crystal; symmetry; system; method; remark; result
hafnium zirconate (HfZrO4); No. 7; W-F pair (W_Hf–F_O), ordered alloy, lowest-energy configuration for each charge state; HSE; not checked against measurements; relaxation volume in charge state 0 3.6 Å³
Au; Fm-3m; Nb on Au's site; GGA-PBEsol; this method missed its lab check; "relaxation volume 0.7 Å³; formation energy sensitivity to equibiaxial tensile strain in the (111) plane, ∂E_form/∂ε -5 meV/%; strain derivative of the defect formation energy under uniaxial tension along [100] -1 meV/%"
osmium (Os); No. 194; interstitial O (O_i) diffusion, highest-energy TS for 3D migration, O neighbors: 4 Os; r²SCAN; rough, from a coarse k-mesh; relaxation volume 11.5 Å³
indium gallium zinc oxide (InGaZnO4); No. 10; Si-N pair (Si_Ga–N_O), ordered cation distribution, stable (not metastable) configuration for each charge state; HSE; not checked against measurements; "relaxation volume for q = +1, E_F at the VBM 0.2 Å³; relaxation volume (charge state +1, electron reservoir at the CBM) 3.8 Å³"
zinc-blende SiGe; F-43m; interstitial Zn, an ordered alloy, in its lowest form at each charge; r²SCAN; not checked against measurements; "relaxation volume for q = +2, E_F at the VBM 13.7 Å³; relaxation volume (charge state +2, electron reservoir at the CBM) 8.0 Å³; dE_f/dε_∥ ((001) biaxial strain, tension positive, charge state +2, E_F = E_VBM) -94 meV/%; strain sensitivity of the charged-state formation energy at the VBM, q = +2, uniaxial tensile stress along [110], signed per unit tensile strain -45 meV/%"
copper (Cu); Fm-3m; boron at a substitutional site; r²SCAN; -; "relaxation volume in a 216-site supercell -5.8 Å³; nearest defect atom–Cu distance 2.46 Å; QTAIM charge of the B defect atom -0.37 e"
elemental silicon (Si); -; Cu-Zn pair (Cu_i–Zn_Si), ground-state configuration in each charge state; r²SCAN; -; "relaxation volume for q = -1, E_F at the VBM 5.8 Å³; relaxation volume (charge state -1, electron reservoir at the CBM) 8.7 Å³; dE_f/dε_∥ ((001) biaxial strain, tension positive, charge state -1, E_F = E_VBM) -45 meV/%; lowest slope of formation energy vs. tensile strain among defect orientations, uniaxial stress along [110], charge -1, Fermi level at the valence band maximum -30 meV/%; max. dE_f/dε over orientations (uniaxial stress ∥ [110], tensile ε > 0, q = -1, E_F = E_VBM) -11 meV/%"
anatase TiO2; I41/amd; interstitial N, in the lowest form on its migration path; GGA-PBEsol; not checked against measurements; "relaxation volume for q = +3, E_F at the VBM 13.9 Å³; relaxation volume (charge state +3, electron reservoir at the CBM) 10.3 Å³"
bixbyite indium sesquioxide; No. 206; interstitial Ge atom (Ge_i), minimum-energy geometry along the jump path; HSE; "a rival form or path lies close; not checked against measurements"; "relaxation volume for q = +2, E_F at the VBM 16.8 Å³; relaxation volume (charge state +2, electron reservoir at the CBM) 28.7 Å³"
alpha-aluminium oxide; No. 167; Al-site Co (Co_Al), ground-state configuration in each charge state; DD-r2SCAN; not checked against measurements; "relaxation volume for q = +1, E_F at the VBM -0.1 Å³; relaxation volume (charge state +1, electron reservoir at the CBM) 8.0 Å³"
C-type yttrium(III) oxide; -; H-F pair (H_i–F_O), ground-state configuration in each charge state; DD-r2SCAN; "the pair may not be bound; not checked against measurements"; "relaxation volume for q = +2, E_F at the VBM 4.5 Å³; relaxation volume (charge state +2, electron reservoir at the CBM) 13.9 Å³; minimum dE_f/dε over defect orientations for biaxial tensile strain in the (001) plane, q = +2, E_F at the VBM -67 meV/%; biaxial strain coefficient of the defect formation energy ((001) plane, tensile positive), highest value over all orientations, charge state +2, Fermi energy at the valence-band edge -13 meV/%; lowest slope of formation energy vs. tensile strain among defect orientations, uniaxial stress along [110], charge +2, Fermi level at the valence band maximum -34 meV/%; max. dE_f/dε over orientations (uniaxial stress ∥ [110], tensile ε > 0, q = +2, E_F = E_VBM) 9 meV/%"
ferroelectric orthorhombic hafnium dioxide; -; H-Si pair (H_i–Si_Hf), ground-state configuration in each charge state; r²SCAN; not checked against measurements; "relaxation volume for q = +1, E_F at the VBM -1.3 Å³; relaxation volume (charge state +1, electron reservoir at the CBM) 0.5 Å³; dE_f/dε_∥ ((001) biaxial strain, tension positive, charge state +1, E_F = E_VBM) 7 meV/%; strain sensitivity of the charged-state formation energy at the VBM, q = +1, uniaxial tensile stress along [100], signed per unit tensile strain -116 meV/%"
4H-carborundum; No. 186; H-H pair (H_i–H_i), ground-state configuration in each charge state; HSE; "the pair may not be bound; not checked against measurements"; "relaxation volume for q = -2, E_F at the VBM 5.5 Å³; relaxation volume (charge state -2, electron reservoir at the CBM) 4.8 Å³; dE_f/dε_∥ ((001) biaxial strain, tension positive, charge state -2, E_F = E_VBM) -51 meV/%; lowest slope of formation energy vs. tensile strain among defect orientations, uniaxial stress along [100], charge -2, Fermi level at the valence band maximum -25 meV/%; max. dE_f/dε over orientations (uniaxial stress ∥ [100], tensile ε > 0, q = -2, E_F = E_VBM) -15 meV/%"
aluminium nitride (AlN); -; Al-site K (K_Al), ground-state configuration in each charge state; HSE; "the spin is unsure; not checked against measurements"; "relaxation volume in charge state 0 15.6 Å³; formation energy sensitivity to equibiaxial tensile strain in the (001) plane for the defect with charge 0, ∂E_form/∂ε -319 meV/%; strain sensitivity of the defect formation energy under [100] uniaxial tensile stress, signed minimum over orientations (q = 0) -123 meV/%; strain derivative of the defect formation energy for uniaxial stress along [100] (tensile strain positive), charge state 0, maximum over defect orientations -108 meV/%"
gallium(III) nitride (GaN); -; N-N pair (N_i–N_i), ground-state configuration in each charge state; r²SCAN; not checked against measurements; "relaxation volume for q = +2, E_F at the VBM 21.4 Å³; relaxation volume (charge state +2, electron reservoir at the CBM) 32.9 Å³; dE_f/dε_∥ ((001) biaxial strain, tension positive, charge state +2, E_F = E_VBM) -635 meV/%; lowest slope of formation energy vs. tensile strain among defect orientations, uniaxial stress along [100], charge +2, Fermi level at the valence band maximum -282 meV/%; max. dE_f/dε over orientations (uniaxial stress ∥ [100], tensile ε > 0, q = +2, E_F = E_VBM) -80 meV/%"
Al1 C1 Ti2; No. 194; interstitial H atom (H_i), most favorable position, H surrounded by 1 Al and 3 Ti atoms; r²SCAN; rough, from a coarse k-mesh; relaxation volume -0.2 Å³